Simulation summary

Na7CN2 [#12] was studied in r2SCAN, where its energy of formation equals -0.28 eV/atom.